Calculated properties

Crystal & Space group & System & Theory & Remark & Overall reaction energy, normalized per atom removed [eV] \\
\hline
bulk GaF₃ crystal & R-3c & etch reaction GaF3(s) + 3 iPrOH(g) → Ga(OiPr)3(g) + 3 HF(g) & HSE06-D3(BJ)//r2SCAN+rVV10 & only r2SCAN+rVV10 has a lab check's verdict & 3.17 \\
MgCl₂ (101̄4) & - & reaction Mg* + 2 Cl* + PF3(g) → Mg vacancy + MgCl2(PF3)(g) at a top Mg atom (originally bonded to 5 Cl), periodic surface cell, 1.56 nm² in area & ωB97M-V//r2SCAN+rVV10 & not checked against measurements & 3.15 \\
β-phase PbF₂(111) & - & reaction Pb* + 2 F* + Zn(C2H5)2(g) → Pb vacancy + PbF(C2H5)(g) + ZnF(C2H5)(g) at a top Pb atom (originally bonded to 7 F), periodic surface cell, 1.35 nm² in area & ωB97M-V//r2SCAN+rVV10 & r2SCAN+rVV10 missed its lab check on which materials etch; may include a rearrangement of the surface; the vacancy's form may be peculiar to r2SCAN+rVV10 & 3.19 \\
m-HfO₂(1̄11) fluorinated to 18.3 F per nm² & - & reaction Hf* + 4 F* + 2 HCOOH(g) → Hf vacancy + HfF2(HCOO)2(g) + 2 HF(g) at a top Hf atom (originally bonded to 6 F; already out on the surface, 6.3 Å from its lattice site), with surface reconstruction, 1.31 nm² surface cell & rev-vdW-DF2//r2SCAN+rVV10 & r2SCAN+rVV10 missed its lab check on which materials etch; the surface has many rebuilt forms, and lower ones may exist; the surface is metastable, as it has a lower form & 2.46 \\
β-phase ZrF₄(1̄11) & - & reaction Zr* + 4 F* + 4 H2(g) → Zr vacancy + ZrH4(g) + 4 HF(g) at a top Zr atom (originally bonded to 6 F), periodic surface cell, 1.80 nm² in area & r2SCAN+rVV10 & this method missed its lab check on which materials etch & 12.43 \\
sixfold-coordinated site on ScF₃(100) & - & reaction Sc* + 3 F* + 3 CH3OH(g) → Sc vacancy + Sc(OCH3)3(g) + 3 HF(g) at a top Sc atom (originally bonded to 6 F), periodic surface cell, 1.62 nm² in area & ωB97M-V//r2SCAN+rVV10 & r2SCAN+rVV10 missed its lab check on which materials etch; includes a rearrangement of the surface; the vacancy's form may be peculiar to r2SCAN+rVV10 & 6.18 \\
fluorinated (110) face of rutile-phase SnO₂ carrying 9.3 fluorine atoms per square nanometer & - & reaction Sn* + 4 F* + C2H6(g) → Sn vacancy + SnF3(C2H5)(g) + HF(g) at a top Sn atom (originally bonded to 5 O and 1 F), periodic surface cell, 1.29 nm² in area & ωB97M-V//r2SCAN+rVV10 & r2SCAN+rVV10 missed its lab check on which materials etch; sensitive to the slab's thickness & 6.20 \\
CdF₂ (111) & - & reaction Cd* + 2 F* + Sn(acac)2(g) → Cd vacancy + CdF(acac)(g) + SnF(acac)(g) at a top Cd atom (originally bonded to 7 F), periodic surface cell, 1.50 nm² in area & HSE06-D3(BJ)//r2SCAN+rVV10 & r2SCAN+rVV10 missed its lab check on which materials etch & 3.60 \\
LaF3(0001) & - & reaction La* + 3 F* + 2 Hdmae(g) → La vacancy + LaF(dmae)2(g) + 2 HF(g) (dmae = 2-dimethylaminoethoxide) at a top La atom (originally bonded to 9 F), 1.33 nm² cell & RPBE//r2SCAN+rVV10 & r2SCAN+rVV10 missed its lab check on which materials etch & 3.93 \\
AlF₃/α-AlF₃(011̄2) with one AlF₃ unit added & - & reaction Al* + 3 F* + H2O(g) → AlF2(OH)(g) + HF(g) at the added Al atom (originally bonded to 5 F), periodic surface cell, 1.92 nm² in area & ωB97M-V//r2SCAN+rVV10 & r2SCAN+rVV10 missed its lab check on which materials etch & 3.75 \\
CuCl2(001) & - & reaction Cu* + 2 Cl* + CH3COOH(g) → Cu vacancy + CuCl(CH3COO)(g) + HCl(g) at a top Cu atom (originally bonded to 4 Cl), 1.67 nm² cell & HSE06-D3(BJ)//r2SCAN+rVV10 & r2SCAN+rVV10 missed its lab check on which materials etch; a lower magnetic state may exist; its electronic state is in doubt & 3.68 \\
α-PdCl₂(110) & - & reaction Pd* + 2 Cl* + 2 PEt3(g) → Pd vacancy + PdCl2(PEt3)2(g) at a top Pd atom (originally bonded to 4 Cl), periodic surface cell, 1.55 nm² in area & HSE06-D3(BJ)//r2SCAN+rVV10 & not checked against measurements & 0.23 \\